First-principles data

Compound & Case & Method & Remark & Result \\
\hline
molecular O$_2$ interstitial defect in amorphous GaZnO (Ga/Zn = 2/1) & void-adjacent site where it sits as triplet O$_2$ in charge state 0, neither O bonded to a metal, E$_F$ at the CBM, relative to O$_2$ gas & HISS & a learned potential made the glass; not checked against measurements, and a related check on crystals missed; without dispersion; one site in one model & formation energy (charge 0) 0.30 eV; formation energy (charge -1) -0.27 eV; formation energy (charge -2) -1.87 eV \\
CH2C(O)CCHCHC adsorbed on Pt(111) & - & rev-vdW-DF2 & this method missed its lab check & formation energy (against CH4(g), H2O(g) and H2(g)) 6.85 eV \\
V_O near the a-HfO$_2$/1L-MoS$_2$ interface & 6.1 Å from interface 2 on the amorphous HfO$_2$ side, site bound to 3 Hf, Fermi energy at the valence band edge of the MoS$_2$ monolayer, chemical potential from molecular O$_2$ & r2SCAN+rVV10 & one site in one model; not checked against measurements & formation energy (charge +1) 3.86 eV \\
SiH$_3$SiH$_2$ adsorbate on Rh(111) with a preadsorbed Me-amd density of 2.5 nm⁻² & 1.57 nm² cell, Me-amd: N,N'-dimethylacetamidinate & optB88-vdW//rev-vdW-DF2 & the same calculation in rev-vdW-DF2 missed its lab check on clean surfaces; an adsorbate has partly split & formation energy (against SiH4(g) and H2(g)) -3.55 eV \\
In vacancy close to the interface between Al$_2$O$_3$ and the In-terminated InP(001) surface & 1.2 Å into the InP from interface 1, the upper cation-terminated (001) face of InP against Al2O3, at a site bonded to 2 O + 2 P, Fermi level at the VBM of InP, against tetragonal In & HISS & one site in one model; includes a wider rearrangement of the stack; not converged with the cell's size; a hybrid's energy for a metal is a doubtful reference; not checked against measurements & formation energy (charge +1) 1.27 eV \\
OH adsorbed on Ir(111) precovered with 2.9 CH2CHCH2 per nm² & 1.03 nm² cell & optB88-vdW//rev-vdW-DF2 & the same calculation in rev-vdW-DF2 missed its lab check on clean surfaces & formation energy (against H2O(g) and H2(g)) 0.08 eV; change in adsorption energy from the clean surface (positive if weaker) -0.10 eV \\
CH$_3$O on Cp-precovered Mo(321) (2.4 Cp/nm²) & periodic surface cell of 1.67 square nanometres & RPBE//rev-vdW-DF2 & the same calculation in rev-vdW-DF2 missed its lab check on clean surfaces; the layer has a lower arrangement that the search missed & formation energy (against CH4(g), H2O(g) and H2(g)) 0.49 eV \\
interstitial H near the HfO$_2$/GaN(0001) interface & 1.2 Å into the GaN from interface 1, the Ga face, (0001), of GaN against HfO2, bonded to 1 N at charge +1, bonded to 1 Ga + 1 Hf at charge -1, Fermi level at the VBM of GaN, against H2 molecules & HSE06 & one site in one model; not checked against measurements & formation energy (charge +1) -1.04 eV \\
O vacancy near the Al$_2$O$_3$/As-terminated GaAs(001) interface & 1.8 Å into the amorphous Al2O3 from interface 1, the upper As-terminated (001) face of GaAs against Al2O3, at a site bonded to 3 Al, Fermi level at the VBM of GaAs, against O2 molecules & r²SCAN & one site in one model; not checked against measurements & formation energy (charge 0) 6.28 eV; formation energy (charge -1) 7.51 eV \\
Ru(cyclo[CH$_2$CHCHCHCHCH]) adsorbed on Al/Ru-terminated RuAl(110) & - & rev-vdW-DF2 & this method missed its lab check; an adsorbate's ring lies on the surface, and has nearly left its metal & formation energy (against Ru(s), CH4(g) and H2(g)) 5.75 eV \\
S at the O site near the interface of a-SiO$_2$ on ML MoS$_2$ & 2.5 Å into the amorphous SiO2 from interface 2, at a site bonded to 2 Si, Fermi level at the VBM of monolayer MoS2, against orthorhombic S8 and O2 molecules & r2SCAN+rVV10 & one site in one model; not checked against measurements & formation energy (charge 0) 3.17 eV \\
NH$_2$ adsorbate on RuSi(110) in the CsCl structure, terminated by both Ru and Si, carrying 14.4 preadsorbed Si per nm² & periodic surface cell of 0.97 square nanometres & r2SCAN+rVV10//rev-vdW-DF2 & the same calculation in rev-vdW-DF2 missed its lab check on clean surfaces; the surface itself rearranges & formation energy (against NH3(g) and H2(g)) -0.60 eV; change in adsorption energy from the clean surface (positive if weaker) -0.28 eV \\
C interstitial near the nitrided SiO$_2$/4H-SiC interface on the polar faces & 5.5 Å into the amorphous SiO2 from interface 1, the Si face, (0001), of 4H-SiC against nitrided SiO2, bonded to 1 O + 1 Si at charge +2, bonded to 1 O + 2 Si at charge -1, Fermi level at the VBM of 4H-SiC, against graphite & r²SCAN & one site in one model; not checked against measurements & formation energy (charge +1) 4.18 eV \\
atomic H adsorbed on Ru(0001) precovered with 1.3 cod per nm² & 1.59 nm² cell, cod: 1,5-cyclooctadiene & r2SCAN+rVV10//rev-vdW-DF2 & the same calculation in rev-vdW-DF2 missed its lab check on clean surfaces & formation energy (against H2(g)) -0.72 eV \\
SiH$_2$Cl* on Co/Si-terminated CoSi(100) precovered with 3.4 CH$_2$CHCH$_2$/nm² & periodic surface cell of 1.17 square nanometres & rev-vdW-DF2 & this method missed its lab check on clean surfaces; the layer rearranges into a higher form than its reference, and a lower one may exist & formation energy (against SiH4(g), HCl(g) and H2(g)) -2.01 eV; change in adsorption energy from the clean surface (positive if weaker) 0.27 eV \\
interstitial oxygen close to the interface of m-HfO$_2$(001) with amorphous SiO$_2$ & 0.1 Å into the monoclinic HfO2 from interface 1, bonded to 1 O at charge +2, bonded to 2 Si at charge -2, Fermi level at the VBM of monoclinic HfO2, against O2 molecules & HSE06 & one site in one model; includes a wider rearrangement of the stack; not converged with the cell's size; its depth differs with its charge; not checked against measurements & formation energy (charge -2) 5.18 eV \\
a-HfO$_2$/a-In$_2$O$_3$ interface with a nearby oxygen vacancy & d = 1.0 Å from interface 1 into a-HfO$_2$, first shell 3 Hf / 1 In, E$_F$ = E$_V$ (a-In$_2$O$_3$), μ ref. O$_2$ molecule & r²SCAN & one site in one model; not converged with the cell's size; a lower structure may be missing; not checked against measurements & formation energy (charge +2) 0.75 eV \\
interstitial O near the Al$_2$SiO$_5$/GaN(0001) interface & 3.1 Å into the amorphous Al2SiO5 from interface 2, the N face, (000-1), of GaN against Al2SiO5, bonded to 1 Al + 1 O at charge +1, bonded to 1 Al + 1 Si at charge -2, Fermi level at the VBM of GaN, against O2 molecules & r²SCAN & one site in one model; not checked against measurements & formation energy (charge +1) 1.08 eV; formation energy (charge 0) 0.72 eV \\
Ga on Hf's site near the interface of amorphous HfO2 on amorphous InGaZn4O7 & 6.0 Å into the amorphous HfO2 from interface 2, at a site bonded to 6 O, Fermi level at the VBM of amorphous InGaZn4O7, against α-Ga and hcp Hf & HSE06 & one site in one model; a charge may be bound only by the small cell; a hybrid's energy for a metal is a doubtful reference; not checked against measurements & formation energy (charge 0) 7.08 eV \\
SiH$_3$ on Mo$_3$Si(110) with Si termination and an I precoverage of 6.7 per nm² & periodic surface cell of 1.35 square nanometres & r2SCAN+rVV10//rev-vdW-DF2 & the same calculation in rev-vdW-DF2 missed its lab check on clean surfaces & formation energy (against SiH4(g) and H2(g)) 0.23 eV; change in adsorption energy from the clean surface (positive if weaker) 1.54 eV \\
Mo at the Al site near the interface of a-Al$_2$O$_3$ on ML MoS$_2$ & 5.0 Å into the amorphous Al2O3 from interface 1, at a site bonded to 4 O, Fermi level at the VBM of monolayer MoS2, against bcc Mo and fcc Al & r2SCAN+rVV10 & one site in one model; includes a wider rearrangement of the stack; not converged with the cell's size; not checked against measurements & formation energy (charge +3) 1.85 eV; formation energy (charge +1) 2.86 eV \\
interstitial H near the interface of Si3N4 on the polar faces of GaN & 2.7 Å into the amorphous Si3N4 from interface 1, the Ga face, (0001), of GaN against Si3N4, bonded to 1 N at charge +2, bonded to 1 Si at charge -1, Fermi level at the VBM of GaN, against H2 molecules & HISS & one site in one model; its depth differs with its charge; not checked against measurements & formation energy (charge -1) 3.59 eV \\
CH3NC(CH2)NCH2 adsorbed on Al/Cu-terminated θ-CuAl2(101) & - & RPBE//rev-vdW-DF2 & the same calculation in rev-vdW-DF2 missed its lab check & formation energy (against CH4(g), NH3(g) and H2(g)) 6.13 eV \\
CuH adsorbate on Al/Cu-terminated η2-CuAl(001) slab (axes b < c < a) & - & r2SCAN+rVV10//rev-vdW-DF2 & the same calculation in rev-vdW-DF2 missed its lab check & formation energy (against Cu(s) and H2(g)) -0.10 eV \\